r2SCAN run on BAsS₄ (I4̄) finished: energy of formation = -0.20 eV/atom
PBE0 run on OsLaRa₂O₆ (Fm3̄m) finished: net moment = 0.00 μB/atom
r2SCAN+U run on SnFeMg₂O₆ (R3) finished: energy of formation = -2.18 eV/atom
PBEsol+DMFT at 600 K with a fixed double counting, paramagnetic run on VRuSe (F4̄3m), double counting: fixed, kelvin: 600 finished: paramagnet's gap by DMFT = 0.0 eV, mass enhancement by DMFT = 1.6, electronic heat capacity coefficient γ by DMFT, per formula unit = 9.1 mJ/(mol K²), paramagnet's largest lasting local moment along one axis by DMFT = 0.7 μB, largest instantaneous local moment along one axis by DMFT = 1.99 μB